Simulation summary

With r2SCAN+rVV10, we obtain for Bi3Sb2Te2 (#12) an E_form of -0.04 eV/atom. Calculations on MgY5S6 (#12) with r2SCAN yield a distance between the nearest magnesium and sulfur atoms of 2.62 Å and a distance between the nearest yttrium and sulfur atoms of 2.73 Å. With r2SCAN+rVV10, we obtain for C14H12Br2O2 (#2) an average volume per atom of 10.3 Å³ per atom. Calculations on CuCo2La2 (#71) with r2SCAN yield a La 5d projected DOS at the Fermi level (states/eV per La atom) of 0.53, a La 4f projected DOS at the Fermi level (states/eV per La atom) of 0.075, a Co 3d projected DOS at the Fermi level (states/eV per Co atom) of 0.35 and a Cu 3d projected DOS at the Fermi level (states/eV per Cu atom) of 0.053. With r2SCAN shifted to the HSE06 gap, we obtain for V2PuK3O8 (#164) a refractive index n (λ → ∞) of 1.98, an electronic contribution to the dielectric constant of 3.91, a refractive index at 589 nm of 2.20, a birefringence in the long-wavelength limit of 0.011, a 589 nm birefringence of 0.177 and a threshold energy for direct absorption of 1 per micrometer of 2.30 eV. With r2SCAN, we obtain for Rh3CaSr2O8 (#160) an average volume per atom of 14.0 Å³ per atom. With r2SCAN, we obtain for Y6Ni2Ru (Immm) an imaginary part of the dielectric constant due to interband transitions at 0.5 eV of 68, an imaginary part of the dielectric constant due to interband transitions at 0.75 eV of 39, an imaginary part of the dielectric constant due to interband transitions at 1 eV of 26, an imaginary part of the dielectric constant due to interband transitions at 1.25 eV of 23, an imaginary part of the dielectric constant due to interband transitions at 1.5 eV of 26 and an imaginary part of the dielectric constant due to interband transitions at 2 eV of 21. Calculations on AuHfSc (#99) with r2SCAN yield an average Sc Bader charge of 1.50 e, an average Hf Bader charge of 0.28 e and an average Au Bader charge of -1.70 e.